Simulation summary

isolated Ta adatom on a 1T-HfS₂ monolayer, no reaction with the surface | HSE06+D3(BJ)//r²SCAN+rVV10 (remark: the same calculation in r2SCAN+rVV10 missed its lab check) | adsorption energy relative to the isolated gas-phase atom (positive = exothermic) 5.21 eV
single Ti adatom on hydroxylated α-Al2O3(0001), with 15.3 bridging OH per nm², not restricted to non-reactive adsorption | DFT (PBEsol) (remark: the same calculation in r2SCAN+rVV10 missed its lab check; it reacts with the surface, and a lower structure may well be missing) | adsorption energy relative to the isolated gas-phase atom (positive = exothermic) 1.50 eV
W/GaAs(110) (single adatom, bare surface), not restricted to non-reactive adsorption | rev-vdW-DF2 (remark: the same calculation in r2SCAN+rVV10 missed its lab check; it reacts with the surface, and a lower structure may well be missing) | adsorption energy relative to the isolated gas-phase atom (positive = exothermic) 4.66 eV
single Rh adatom on α-cristobalite SiO2(101) with 4.9 Cl per nm², no reaction with the surface | r²SCAN+rVV10 (remark: this method missed its lab check; rests on an intact structure that is metastable against reacting with the surface) | adsorption energy relative to the isolated gas-phase atom (positive = exothermic) 1.44 eV
single Ru adatom on 4H-SiC(0001), with one H on each top Si atom, not restricted to non-reactive adsorption | r²SCAN+rVV10 (remark: this method missed its lab check; it reacts with the surface, and a lower structure may well be missing) | adsorption energy relative to the isolated gas-phase atom (positive = exothermic) 3.07 eV
Rh/AlN(10-10) (single adatom, bare surface), no reaction with the surface | DFT (PBEsol) (remark: the same calculation in r2SCAN+rVV10 missed its lab check) | adsorption energy relative to the isolated gas-phase atom (positive = exothermic) 4.08 eV
Fe/TiN(100) (single adatom, bare surface), no reaction with the surface | r²SCAN+rVV10 (remark: this method missed its lab check) | adsorption energy relative to the isolated gas-phase atom (positive = exothermic) 2.59 eV
single Ru adatom on bare bixbyite In2O3(111), not restricted to non-reactive adsorption | HSE06+D3(BJ)//r²SCAN+rVV10 (remark: the same calculation in r2SCAN+rVV10 missed its lab check; it reacts with the surface, and a lower structure may well be missing) | adsorption energy relative to the isolated gas-phase atom (positive = exothermic) 3.41 eV